ScTa6C3S6 (space group C2/m) was studied in DFT-r2SCAN, where its mean interband ε2 from 800 to 2500 nm equals 14.
Within r²SCAN+rVV10, NSnSr2Zn (space group P21/m) is found to have a mean interband ε2 from 800 to 2500 nm of 6.1.
InLaRu (space group C2/m) was studied in DFT-r2SCAN, where its mean interband ε2 from 800 to 2500 nm equals 36.
InTe3Y4 (space group Cmmm) was studied in r²SCAN+rVV10, where its mean interband ε2 from 800 to 2500 nm equals 15.